harmonic transition-state theory on r2SCAN+rVV10//rev-vdW-DF2 run on the reaction Ru(cymene)(chd)* → Ru(chd)* + cymene* on Ru(0001) precovered with 10.1 H per nm², 1.59 nm² cell, chd: 1,3-cyclohexadiene, cymene: p-cymene (remark: the same calculation in rev-vdW-DF2 missed its lab check on clean surfaces' barriers; the search may have missed a lower arrangement of the layer; the path may rise further; only an estimate, as no saddle converged; may be too fast, as any rise to the separated fragments isn't counted) finished: decadic logarithm of the forward rate coefficient in s⁻¹ at 200 °C = 2.9, decadic logarithm of the forward rate coefficient in s⁻¹ at 300 °C = 4.7, decadic logarithm of the forward rate coefficient in s⁻¹ at 400 °C = 5.9
harmonic transition-state theory on r2SCAN+rVV10//rev-vdW-DF2 run on breakdown of CCHCHCH(O)CC already adsorbed on molybdenum (321) into CCHCHCHO* and C2* (remark: the same calculation in rev-vdW-DF2 missed its lab check on barriers; the barrier may be too low, as DFT didn't follow the whole path) finished: decadic logarithm of the forward rate coefficient in s⁻¹ at 200 °C = 9.1, decadic logarithm of the forward rate coefficient in s⁻¹ at 300 °C = 9.9, decadic logarithm of the forward rate coefficient in s⁻¹ at 400 °C = 10.5, 300 °C reverse rate constant per site at unit coverages, log10(k/s⁻¹) = 2.0
harmonic transition-state theory on rev-vdW-DF2 run on elementary step CNH2* → NH2* + C* on NbSi2(10-12) with Si termination (remark: this method missed its lab check on barriers; the surface itself rearranges) finished: decadic logarithm of the forward rate coefficient in s⁻¹ at 200 °C = 1.6, decadic logarithm of the forward rate coefficient in s⁻¹ at 300 °C = 3.6, decadic logarithm of the forward rate coefficient in s⁻¹ at 400 °C = 5.0
harmonic transition-state theory on RPBE//rev-vdW-DF2 run on the reaction CH2* → CH* + H* on Rh(111) finished: decadic logarithm of the forward rate coefficient in s⁻¹ at 200 °C = 12.7, decadic logarithm of the forward rate coefficient in s⁻¹ at 300 °C = 12.8, decadic logarithm of the forward rate coefficient in s⁻¹ at 400 °C = 12.8, 300 °C reverse rate constant per site at unit coverages, log10(k/s⁻¹) = 7.8
harmonic transition-state theory on rev-vdW-DF2 run on the reaction AlH(hfac)* → Al(hfac)* + H* on Ir(111), hfac: hexafluoroacetylacetonate (remark: this method missed its lab check on barriers; a bond is so stretched that an adsorbate may be little more than its pieces; the barrier may be far too high, as the path may not begin at the reactant's lowest pose) finished: decadic logarithm of the forward rate coefficient in s⁻¹ at 200 °C = 7.8, decadic logarithm of the forward rate coefficient in s⁻¹ at 300 °C = 8.6, decadic logarithm of the forward rate coefficient in s⁻¹ at 400 °C = 9.2
harmonic transition-state theory on RPBE//rev-vdW-DF2 run on the reaction MoO2Cl2* → MoO2Cl* + Cl* on Mo/N-terminated β-Mo2N(001) (remark: it probably has a faster way to split) finished: decadic logarithm of the forward rate coefficient in s⁻¹ at 200 °C = 9.2, decadic logarithm of the forward rate coefficient in s⁻¹ at 300 °C = 9.8, decadic logarithm of the forward rate coefficient in s⁻¹ at 400 °C = 10.3, 300 °C reverse rate constant per site at unit coverages, log10(k/s⁻¹) = 11.7, base-10 logarithm of the reactive sticking coefficient at 300 °C = 0.0
harmonic transition-state theory on r2SCAN+rVV10//rev-vdW-DF2 run on decomposition of Si3H8* to SiH3SiHSiH3* + H* over silicon-terminated C54 TiSi2(111) with additional preadsorbed silicon (8.8 atoms/nm²), cell cross-section 1.36 nm^2 (remark: the same calculation in rev-vdW-DF2 missed its lab check on clean surfaces' barriers) finished: decadic logarithm of the forward rate coefficient in s⁻¹ at 200 °C = 4.2, decadic logarithm of the forward rate coefficient in s⁻¹ at 300 °C = 5.5, decadic logarithm of the forward rate coefficient in s⁻¹ at 400 °C = 6.5, 300 °C reverse rate constant per site at unit coverages, log10(k/s⁻¹) = -1.8, base-10 logarithm of the reactive sticking coefficient at 300 °C = -7.2
harmonic transition-state theory on optB88-vdW//rev-vdW-DF2 run on SiH3SiH2(ads) → SiH3(ads) + SiH2(ads) on Si-terminated t-MoSi2(112) (remark: the same calculation in rev-vdW-DF2 missed its lab check on barriers) finished: decadic logarithm of the forward rate coefficient in s⁻¹ at 200 °C = 5.6, decadic logarithm of the forward rate coefficient in s⁻¹ at 300 °C = 6.8, decadic logarithm of the forward rate coefficient in s⁻¹ at 400 °C = 7.7, 300 °C reverse rate constant per site at unit coverages, log10(k/s⁻¹) = 3.3